{"compound": "LiCa2Mn2P3", "space_group": "Cmcm", "method": "HSE", "calculated band gap [eV]": 1.5}
{"compound": "Hf2O3Ti", "space_group": "P-62m", "method": "r2SCAN+rVV10", "calculated band gap [eV]": 0.0}
{"compound": "MgReN3", "space_group": "P21", "method": "HSE", "calculated band gap [eV]": 2.8}
{"compound": "AgHgSiF7", "space_group": "I212121", "method": "HSE", "calculated band gap [eV]": 3.3}
{"compound": "NaSe2V", "space_group": "R-3m", "method": "HSE", "calculated band gap [eV]": 0.8}
{"compound": "Zr2Mn5Sn3", "space_group": "Pmn21", "method": "r²SCAN", "calculated band gap [eV]": 0.0}
{"compound": "Ga5Ge3", "space_group": "Cmcm", "method": "r²SCAN", "calculated band gap [eV]": 0.0}
{"compound": "AlCoGa2", "space_group": "Cmcm", "method": "r²SCAN", "calculated band gap [eV]": 0.0}
{"compound": "Ba2MgN3Sm", "space_group": "Cm", "method": "r²SCAN", "remark": "4f levels left out", "calculated band gap [eV]": 1.1}
{"compound": "Bi2O6Te", "space_group": "Cmce", "method": "GW (G0W0 from r2SCAN)", "calculated band gap [eV]": 3.2}
{"compound": "LiBeP", "space_group": "P4/nmm", "method": "r²SCAN", "calculated band gap [eV]": 1.5}
{"compound": "Fe2NiO6Si", "space_group": "P21/c", "method": "HSE", "calculated band gap [eV]": 3.6}
{"compound": "Fe2Li3O5", "space_group": "P-1", "method": "r2SCAN+U", "calculated band gap [eV]": 0.6}
{"compound": "CuIn2NaTe4", "space_group": "I-4", "method": "HSE", "calculated band gap [eV]": 1.3}
{"compound": "NbO2", "space_group": "Immm", "observed": "NbO2 (I41/a): band gap = 0.88 eV", "method": "r2SCANh", "calculated band gap [eV]": 1.8}
{"compound": "BBe4P", "space_group": "I-4", "method": "HSE", "calculated band gap [eV]": 0.0}
{"compound": "O4Ra2Si", "space_group": "Pnma", "method": "r²SCAN", "calculated band gap [eV]": 4.9}
{"compound": "Rh2Ta", "space_group": "Pnma", "method": "r²SCAN", "calculated band gap [eV]": 0.0}
{"compound": "InO4V", "space_group": "I41/a", "method": "HSE", "calculated band gap [eV]": 3.1}
{"compound": "NbO6SrV", "space_group": "P212121", "method": "r2SCAN+rVV10", "calculated band gap [eV]": 2.7}
{"compound": "Co9Ta2Ti", "space_group": "P-3m1", "method": "r²SCAN", "calculated band gap [eV]": 0.0}
{"compound": "tetragonal rutile O2V", "observed": "O2V (monoclinic): band gap = 0.6 eV (semiconducting phase, approximate value)", "method": "r2SCAN+U", "calculated band gap [eV]": 0.5}
{"compound": "BaO7Sr2Tc2", "space_group": "I4/mmm", "method": "HSE", "calculated band gap [eV]": 3.0}
{"compound": "C14H8N2Se", "space_group": "P21", "method": "r2SCAN+D4", "calculated band gap [eV]": 0.9}
{"compound": "PtSi2P4", "space_group": "P-3", "method": "r2SCAN+rVV10", "calculated band gap [eV]": 0.8}
{"compound": "O7ScVW", "space_group": "P213", "method": "r²SCAN", "calculated band gap [eV]": 3.5}
{"compound": "Cd2O7Sb2", "space_group": "P3121", "method": "HSE", "calculated band gap [eV]": 2.6}
{"compound": "Be2C2Co4Mo3W3", "space_group": "F-43m", "method": "r²SCAN", "calculated band gap [eV]": 0.0}
{"compound": "Ag2Cu2O5Se", "space_group": "P-1", "method": "r2SCAN+rVV10", "calculated band gap [eV]": 0.6}
{"compound": "B3Ba2Ca2ClO9Sr", "space_group": "C2221", "method": "DD-RSH-CAM with spin-orbit coupling", "calculated band gap [eV]": 7.7}
{"compound": "S3Sn", "space_group": "P21/m", "method": "r2SCAN+rVV10", "calculated band gap [eV]": 0.5}
{"compound": "AsTeCl", "space_group": "F-43m", "method": "HSE", "calculated band gap [eV]": 1.7}